Simulation summary

| crystal | system | method | remark | result |
|---|---|---|---|---|
| bare θ-TaN(0001), ending in Ta | C atom (in C5HF6O2; bonded to H and 2 C, and to 2 Ta of the surface) of reacted hexafluoroacetylacetone (enol) (split into C5HF6O2 (on Ta) and H (on Ta)), coverage 1.12 per nm² | r2SCAN+rVV10 | the surface is metastable, as it has a lower form; other products may be lower | r(C-H) 1.10 angstrom; d_min(C–C) 1.48 angstrom; d_max(C–C) 1.49 angstrom; C–Ta bond length to the surface 2.46 angstrom; height relative to the topmost heavy atom of the surface before adsorption 2.0 angstrom |
| amorphous Al₂O₃ with 7.2 OH groups/nm² | C atom (bonded to 3 H and C) of intact adsorbed HexSH, surface coverage 0.45 nm⁻² | r2SCAN+rVV10 | one small patch, and a learned potential made the glass; the surface is metastable, as it has a lower form | r(C-H) 1.09 angstrom; internuclear distance of the carbon-carbon bond 1.52 angstrom; height relative to the topmost heavy atom of the surface before adsorption 0.1 angstrom |
| OH-terminated m-ZrO₂(-111) (4.5 bridging OH nm⁻²) | C atom (bonded to 3 H and N; one of 6 alike) of intact adsorbed ZrCp(NMe2)3, surface coverage 0.75 nm⁻² | r2SCAN+rVV10 | partly dissociated, with a bond stretched by over 18%; a bond of the surface opens | r(C-H) 1.09 angstrom; r(C-N) 1.47 angstrom; height relative to the topmost heavy atom of the surface before adsorption 1.4 angstrom |
| hydroxylated monoclinic HfO2(-111), with 2.3 terminal OH, 2.3 bridging OH and 2.3 H2O per nm² | C atom (in C2H5Zn; bonded to 2 H, C and Zn) of the adsorbed product of the step O-H* + ZnEt2 → O-ZnEt* + C2H6, coverage 0.76 per nm² | r2SCAN+rVV10 | the product may have lower forms | r(C-H) 1.10 angstrom; internuclear distance of the carbon-carbon bond 1.53 angstrom; r(C-Zn) 1.96 angstrom; height relative to the topmost heavy atom of the surface before adsorption 1.6 angstrom |